crystal  symmetry  system  theory  remark  result
AlRh  Pm-3m  oxygen trapped by the aluminum vacancy, O coordinated by 4 Al and 1 Rh, one Rh displaced from its lattice site onto the Al sublattice  r2SCAN  -  Bader charge of O -1.65 e; Bader volume of O 11.3 Å³
dried amorphous SiO2 surface with strained, exposed Si and a free OH density of 1.4 nm⁻²  -  surface O atom (bonded to H and Si; donating an H bond to O; 0.8 Å below the adsorbate-free surface's top heavy atom) beside reacted tBuCOOH (split into C5H9O2 (on Si) and H (on O)), coverage 0.69 × 10¹⁴ cm⁻²  r2SCAN on r2SCAN+rVV10 geometries  one small patch, and a learned potential made the glass; the surface is metastable, as it has a lower form; other products may be lower  Bader charge of O (ground state) -1.49 e; Bader charge of O (with the core hole, counting its charge) -0.87 e
rhombohedral perovskite AlLaO3  -  Si_{Al}, charge +1, atom: O with 1 Si at 1.81 Å, 1 Al at 2.00 Å and 4 La at 2.54 to 2.86 Å, 1.8 Å from the defect  r2SCAN  -  Bader charge of O (ground state) -1.56 e; change in the Bader charge of O (from the perfect crystal) -0.01 e
OH-terminated m-HfO2(-111) (terminal OH: 2.3 nm⁻², bridging OH: 2.3 nm⁻²)  -  surface O atom (bonded to 2 H and Hf; donating an H bond to O; 0.1 Å above the adsorbate-free surface's top heavy atom) beside reacted ZrCl4 (split into Cl3Zr (on Hf and O) and Cl (on Hf)), coverage 0.76 × 10¹⁴ cm⁻²  r2SCAN on r2SCAN+rVV10 geometries  other products may be lower  Bader charge of O (ground state) -1.34 e; Bader charge of O (with the core hole, counting its charge) -1.04 e
alpha-Al2O3  -  P_{Al}, charge 0, atom: O with 1 P at 1.73 Å and 3 Al at 1.88 to 2.18 Å, 1.7 Å from the defect  r2SCAN  -  Bader charge of O (ground state) -1.61 e; change in the Bader charge of O (from the perfect crystal) 0.06 e
pristine monoclinic ZrO2(-111)  -  surface O atom (bonded to 3 Zr, and to Hf of the adsorbate; 0.5 Å below the adsorbate-free surface's top heavy atom; one of 2 alike) beside the adsorbed product of the step Hf(NMe2)4 → Hf(NMe2)3* + NMe2*, coverage 0.75 × 10¹⁴ cm⁻²  r2SCAN on r2SCAN+rVV10 geometries  the product may have lower forms  Bader charge of O (ground state) -1.37 e; Bader charge of O (with the core hole, counting its charge) -0.84 e; range of the initial-state O 1s shifts over the like atoms (highest less lowest) 0.13 eV
bare Mo(110)  -  O atom (bonded to 3 Mo of the surface) of reacted N2O (split into N2 (on Mo) and O (on Mo)), coverage 0.89 per nm²  r2SCAN on r2SCAN+rVV10 geometries  other products may be lower  Bader charge of O (ground state) -1.09 e; Bader charge of O (with the core hole, counting its charge) -0.76 e; adsorbate's gain of Bader electrons with the core hole (which overstates the charge transfer) 0.68
single O atom inserted into amorphous Ir45Ta55  -  in one cell, at the highest saddle of the easiest endless path, with nearby atoms Ta 1.96, Ta 2.00, Ta 2.01, Ir 2.19 Å away  r2SCAN  a learned potential made the glass  Bader charge of O -1.22 e; rough partial volume of O 8.7 Å³; largest displacement of a host atom (one of Ta) 0.49 Å
ZnGaInO4  P2/m  F_{i}, -1 charge state, Ga and Zn arranged in ordered rows  r2SCAN  -  Bader charge of O (mean over 3 atoms 4.9 Å from the defect's centre) -1.31 e
cubic In2O3  -  Hf_{In}–v_{In} center, charge -2, on the In site with 6 O at 2.18 Å and the In site with 6 O at 2.13 to 2.23 Å, atom: O with 3 In at 2.04 to 2.13 Å, 2.5 Å from the defect  r2SCAN  -  Bader charge of O (ground state) -1.25 e; change in the Bader charge of O (from the perfect crystal) 0.04 e
pristine tungsten (110) substrate  -  O atom (in C8H10O2Ru; bonded to C, and to W of the surface) of reacted tricarbonyl(2,3-dimethylbutadiene)ruthenium (split into C8H10O2Ru (on W) and CO (on W)), coverage 0.88 × 10¹⁴ cm⁻²  r2SCAN on r2SCAN+rVV10 geometries  other products may be lower  Bader charge of O (ground state) -1.15 e; Bader charge of O (with the core hole, counting its charge) -0.76 e; adsorbate's gain of Bader electrons with the core hole (which overstates the charge transfer) 0.83
bare, unpassivated (100) TiN  -  O atom (bonded to C, and to Ti of the surface; O-C 1.17 Å, O-surface Ti 2.50 Å) of intact adsorbed tricarbonyl(2,3-dimethylbutadiene)ruthenium, coverage 0.86 × 10¹⁴ cm⁻²  r2SCAN on r2SCAN+rVV10 geometries  -  Bader charge of O (ground state) -1.24 e; Bader charge of O (with the core hole, counting its charge) -0.78 e; adsorbate's gain of Bader electrons with the core hole (which overstates the charge transfer) 0.76
wurtzite ZnO  P63mc  Li on Zn's site next to Mg on Zn's site, charge -1  r2SCAN  -  Bader charge of O (one atom 1.2 Å from the defect's centre) -1.39 e; Bader charge of O (one atom 2.1 Å from the defect's centre) -1.30 e; Bader charge of O (mean over 2 atoms 2.6 Å from the defect's centre) -1.36 e; Bader charge of Zn (mean over 2 atoms 2.7 Å from the defect's centre) 1.26 e; Bader charge of Zn (mean over 2 atoms 2.8 Å from the defect's centre) 1.26 e; Bader charge of O (mean over 2 atoms 3.1 Å from the defect's centre) -1.29 e
rutile SnO2  -  C_{O}, in the q = +2 charge state  r2SCAN  the vacancy's electrons may be shared out unevenly  Bader charge of O (one atom 3.4 Å from the defect's centre) -1.27 e; Bader charge of Sn (one atom 3.5 Å from the defect's centre) 2.38 e; Bader charge of O (one atom 3.6 Å from the defect's centre) -1.27 e; Bader charge of O (one atom 3.7 Å from the defect's centre) -1.27 e; Bader charge of O (one atom 3.8 Å from the defect's centre) -1.27 e; Bader charge of O (mean over 2 atoms 4.0 Å from the defect's centre) -1.27 e
ordered Hf0.5Zr0.5O2  Pc  W_{Hf}–v_{Hf} center, polar orthorhombic phase, Hf and Zr in alternate (001) planes, charge -2, atom: O with 2 Zr at 2.06 to 2.09 Å and 1 Hf at 2.12 Å, 2.3 Å from the defect  r2SCAN  -  Bader charge of O (ground state) -1.25 e; change in the Bader charge of O (from the perfect crystal) 0.09 e
WC  P-6m2  O_{i}, lowest-energy site, O coordinated by 3 W and 6 C  r2SCAN  -  Bader charge of O -1.09 e; Bader volume of O 6.7 Å³